{"formula": "Si–Si bond-breaking reaction in H2O solution between the OH⁻ anion and a corner Si(OH)-Si unit of the H-saturated Si10 cage representing a silicon (111) facet", "case": "3 additional explicit water molecules, 1 M etchant, associative mechanism", "xc": "r2SCAN-D4/SMD//B3LYP-D4", "remark": "this method missed its lab check", "Gibbs free energy of the reactant complex relative to the separated reactants at 25 °C [kJ/mol]": -23.8, "Gibbs free energy of the first transition state (Si-O bond formation and H transfer) relative to the separated reactants at 25 °C [kJ/mol]": 38.9, "Gibbs energy of the addition intermediate at 25 °C measured from the isolated reactants [kJ/mol]": 10.8, "Gibbs energy ΔG of the second TS (silicon–silicon bond cleavage and hydrogen transfer) relative to the separate reactants at 25 °C [kJ/mol]": 19.7, "ΔG of the product complex vs. separated reactants (25 °C) [kJ/mol]": -76.0}
{"formula": "interstitial S atom beneath the TaSi₂(101̄2) surface with Si termination", "case": "1.0 × 10¹⁴ S atoms/cm², most stable position in the 2.15–4.3 Å depth range", "xc": "rev-vdW-DF2", "remark": "a host atom moved far off its site; metastable, as a structure with a displaced host atom lies over 1 eV lower", "lowest of the three S normal-mode frequencies in a rigid host [cm⁻¹]": 189, "intermediate frequency among the three frozen-host vibrational modes of the sulfur atom [cm⁻¹]": 327, "vibrational wavenumber of S in the frozen host (highest of its three modes) [cm⁻¹]": 498}
{"formula": "gaseous SeCl(NiPr2)", "case": "name: chloro(diisopropylamido)selenium", "xc": "PBE0-D3(BJ)//ωB97X-D3(BJ)", "remark": "not checked against measurements", "ionisation energy (vertical) [eV]": 8.29, "adiabatic EA (anion relaxes to weakly associated fragments) [eV]": 1.75, "vertical photodetachment energy of the anion (loosely associated fragments) [eV]": 3.95}
{"formula": "vitreous GeS₂", "case": "reaction S-S + H2 → S-H + H-S of one molecule with one S-S bond, lowest among the bonds of this kind examined", "xc": "r2SCAN+rVV10", "remark": "this method missed its lab check on reaction energies; a learned potential made the glass", "energy of reaction from the separated gas molecule and glass, negative when energetically favored [eV]": -1.18}
{"formula": "amorphous-phase InGaZnO₄", "case": "O atom (neighbours Ga at 1.84 Å (which has 4 O), Zn at 2.02 Å (4 O), In at 2.11 Å (5 O); 3.22 Å from the defect) at an O vacancy (charge +2; the missing O was bonded to 4 Zn; nearest metals Zn at 2.3 Å, Zn at 2.4 Å, Zn at 2.4 Å, Zn at 3.3 Å and Zn at 3.4 Å)", "xc": "r²SCAN", "remark": "not checked against measurements; a learned potential made the glass; without the cell's charged background, about 0.2 eV higher per unit of positive charge; with the core hole its sign may differ", "initial-state O 1s core-level binding energy shift relative to the O average in the defect-free film [eV]": -0.06, "initial-state O 1s core-level shift (CLS) from the same atom's binding energy in the pristine structure [eV]": -0.95}
{"formula": "amorphous oxide with a metal composition of In:Ga:Zn = 10:1:1", "case": "O atom (bonded to 3 In; 2.92 Å from the defect) at interstitial H (charge -1; as a hydroxyl; nearest metals Ga at 2.5 Å, In at 2.7 Å, In at 2.9 Å, In at 2.9 Å and In at 2.9 Å)", "xc": "LAK on r2SCAN geometries", "remark": "such values missed their lab check; a learned potential made the glass; metals trap two of the electrons, and in HSE06 such forms are almost never as stable as charge +1", "¹⁷O QCC (C_Q) [MHz]": 3.38}
{"formula": "reaction Al(N(CH₃)₂)2(EtCp)* → Al(N(CH₃)₂)(EtCp)* + N(CH₃)₂* on Al-terminated NiAl(100)", "xc": "harmonic transition-state theory on RPBE//rev-vdW-DF2", "log10 of the reaction probability per gas-surface collision at 300 °C": -0.9}
{"formula": "wurtzite AlN", "sg": "P63mc", "case": "Mg on Al's site next to Zn on Al's site, charge -1, spin 1/2, about Cs symmetry, nucleus: Al with 4 N at 1.86 to 1.90 Å, 1.86 Å from the atom with the most spin, mean of 2 alike", "xc": "r2SCAN on HSE06 geometries", "²⁷Al CQ [MHz]": 3.19, "∫(ρ↑ − ρ↓) dV over the atom's Voronoi cell [electrons]": -0.003}